{"formula": "Ta2Mn4GeSi", "sg": "P4/mmm", "case": "on the lattice of V2Mn4GeSi", "xc": "DFT-LDA", "density of states N(E) averaged over approximately E_F ± 0.2 eV [states/eV per atom]": 0.795}
{"formula": "Mo2CrPdN", "sg": "P4/mmm", "xc": "MN15-L", "remark": "doubtful", "density of states N(E) averaged over approximately E_F ± 0.2 eV [states/eV per atom]": 0.791, "electron spin polarization in an energy window around E_F [%]": 21.87, "maximum spin magnetic moment on a single atom [μ_B]": 2.984}
{"formula": "tetragonal strontium magnesium palladium antimonide Sr2MgPd4Sb3", "sg": "P-4m2", "case": "biaxial ε_∥ = +2.4%, (100) plane", "xc": "r2SCAN meta-GGA", "density of states N(E) averaged over approximately E_F ± 0.2 eV [states/eV per atom]": 0.414, "mean biaxial stress (tension positive) [GPa]": 3.246}
{"formula": "orthorhombic Mn3Co3Ni2 intermetallic", "sg": "Immm", "xc": "r2SCAN meta-GGA", "density of states N(E) averaged over approximately E_F ± 0.2 eV [states/eV per atom]": 1.048, "electron spin polarization in an energy window around E_F [%]": 9.18, "maximum spin magnetic moment on a single atom [μ_B]": 3.161}
{"formula": "tetragonal P1 Sc5 Se4", "sg": "I4/m", "case": "pressurized to 4 GPa", "xc": "SG4", "density of states N(E) averaged over approximately E_F ± 0.2 eV [states/eV per atom]": 0.479}
{"formula": "orthorhombic zirconium aluminum nitride Zr3AlN", "sg": "Cmcm", "case": "+3% [001] uniaxial strain", "xc": "HSEsol", "density of states N(E) averaged over approximately E_F ± 0.2 eV [states/eV per atom]": 0.366, "elastic strain energy [meV atom⁻¹]": 10.58, "σ (uniaxial, tension positive) [GPa]": 6.448}
{"formula": "L12 Pt3Ag", "sg": "Pm-3m", "case": "+0.5% uniaxial strain along [110]", "xc": "SCAN", "remark": "doubtful", "density of states N(E) averaged over approximately E_F ± 0.2 eV [states/eV per atom]": 0.861}
{"formula": "IrRu8", "sg": "I4/mmm", "xc": "DFT-LDA", "density of states N(E) averaged over approximately E_F ± 0.2 eV [states/eV per atom]": 1.053}